DFT results

compound & symmetry & method & calculated E_gap [eV] \\
\hline
Sn₄TiS₄Se₆ & P3m1, No. 156 & optB88-vdW & 0.29 \\